First-principles data

[PBEsol] Lu3FeO6 (Cmc21): onset energy of strong light absorption (abs. coeff. 10/μm) = 2.815 eV, optical reflectance for 589 nm light = 20.49 %, real part of the complex refractive index at 589 nm = 2.649, optical extinction coefficient at a wavelength of 589 nm = 0.104, real part of the complex refractive index at 193 nm = 2.272, optical extinction coefficient at a wavelength of 193 nm = 0.858
[B1WC] Rb3CoH6 (Fm-3m), -1.2% biaxial strain in the (111) plane: onset energy of strong light absorption (abs. coeff. 10/μm) = 5.686 eV, optical reflectance for 589 nm light = 8.173 %, real part of the complex refractive index at 589 nm = 1.801, optical extinction coefficient at a wavelength of 589 nm = 0.000, real part of the complex refractive index at 193 nm = 2.264, optical extinction coefficient at a wavelength of 193 nm = 1.550
[GW (G0W0@PBE)] Ta2MoO8 (Cmm2): onset energy of strong light absorption (abs. coeff. 10/μm) = 3.708 eV, optical reflectance for 589 nm light = 16.76 %, real part of the complex refractive index at 589 nm = 2.386, optical extinction coefficient at a wavelength of 589 nm = 0.000, real part of the complex refractive index at 193 nm = 2.102, optical extinction coefficient at a wavelength of 193 nm = 1.215
[HSE06] Ag2HfTeO6 (No. 146): onset energy of strong light absorption (abs. coeff. 10/μm) = 4.629 eV, optical reflectance for 589 nm light = 9.999 %, real part of the complex refractive index at 589 nm = 1.925, optical extinction coefficient at a wavelength of 589 nm = 0.000, real part of the complex refractive index at 193 nm = 2.126, optical extinction coefficient at a wavelength of 193 nm = 0.398
[HSE06] Cu2CoI4 (No. 42), +2.25% (001) biaxial strain: onset energy of strong light absorption (abs. coeff. 10/μm) = 2.731 eV, optical reflectance for 589 nm light = 17.25 %, real part of the complex refractive index at 589 nm = 2.421, optical extinction coefficient at a wavelength of 589 nm = 0.000, real part of the complex refractive index at 193 nm = 2.408, optical extinction coefficient at a wavelength of 193 nm = 0.671
[r2SCAN] hexagonal strontium nickelate, at 9 GPa: onset energy of strong light absorption (abs. coeff. 10/μm) = 2.140 eV, real part of the complex refractive index at 193 nm = 1.466
[HSE06] Cd5S4Se (No. 87), +1% [001] uniaxial strain: onset energy of strong light absorption (abs. coeff. 10/μm) = 3.165 eV, optical reflectance for 589 nm light = 24.84 %, real part of the complex refractive index at 589 nm = 2.987, optical extinction coefficient at a wavelength of 589 nm = 0.004, real part of the complex refractive index at 193 nm = 1.658, optical extinction coefficient at a wavelength of 193 nm = 1.991
[revPBE0] GaAl4P4As (No. 160), under +3.6% shear between [0001] and [11-20]: onset energy of strong light absorption (abs. coeff. 10/μm) = 4.585 eV, optical reflectance for 589 nm light = 21.63 %, real part of the complex refractive index at 589 nm = 2.739, optical extinction coefficient at a wavelength of 589 nm = 0.000, real part of the complex refractive index at 193 nm = 2.990, optical extinction coefficient at a wavelength of 193 nm = 3.577
[HSE06] AlB3N3P (No. 187): onset energy of strong light absorption (abs. coeff. 10/μm) = 3.307 eV, optical reflectance for 589 nm light = 18.89 %, real part of the complex refractive index at 589 nm = 2.537, optical extinction coefficient at a wavelength of 589 nm = 0.003, real part of the complex refractive index at 193 nm = 2.251, optical extinction coefficient at a wavelength of 193 nm = 1.004
[evGW@r2SCAN] CaWO4 (I41/a): onset energy of strong light absorption (abs. coeff. 10/μm) = 7.475 eV, optical reflectance for 589 nm light = 9.623 %, real part of the complex refractive index at 589 nm = 1.899, optical extinction coefficient at a wavelength of 589 nm = 0.000, real part of the complex refractive index at 193 nm = 2.266, optical extinction coefficient at a wavelength of 193 nm = 0.000; vs expt.: refractive index = 1.918 (scheelite, at 589 nm)
[r2SCAN] barium indium oxide (No. 12): onset energy of strong light absorption (abs. coeff. 10/μm) = 3.598 eV, optical reflectance for 589 nm light = 13.23 %, real part of the complex refractive index at 589 nm = 2.143, optical extinction coefficient at a wavelength of 589 nm = 0.001, real part of the complex refractive index at 193 nm = 2.102, optical extinction coefficient at a wavelength of 193 nm = 0.730
[TASK] cadmium metaniobate (No. 12): onset energy of strong light absorption (abs. coeff. 10/μm) = 5.047 eV, optical reflectance for 589 nm light = 12.44 %, real part of the complex refractive index at 589 nm = 2.090, optical extinction coefficient at a wavelength of 589 nm = 0.000, real part of the complex refractive index at 193 nm = 2.291, optical extinction coefficient at a wavelength of 193 nm = 1.401